Simulation summary

compound; symmetry; case; functional; strain energy per atom [meV atom⁻¹]; mean in-plane normal stress in the tension-positive convention [GPa]
cadmium metastannate; C2/m; -3% biaxial strain in the (001) plane, other dimensions held; PET-OMAD-S (machine-learned potential); 18.81; -7.993
In3PAsSb; Cm; +1.5% biaxial strain in the (001) plane; optB88-vdW; 3.274; 1.100